| Formula | System | Theory | ¹³C hyperfine A-tensor eigenvalue closest to zero [MHz] | Middle principal component of the carbon-13 HFC tensor (ordered by magnitude) [MHz] | ¹³C hyperfine tensor eigenvalue with the largest absolute value [MHz] | Core-polarization contribution to the ¹³C isotropic hyperfine coupling constant [MHz] |
|---|---|---|---|---|---|---|
| 4H-silicon carbide | F–vacancy complex (F_{C}–V_{Si}), 4H polytype, charge 0, spin 1/2, on the hexagonal site of C and the quasi-cubic site of Si, about C1 symmetry, nucleus: C with 4 Si at 1.88 to 1.90 Å, 2.93 Å from the atom with the most spin | HSE | 9.08 | 9.13 | 26.2 | -6.04 |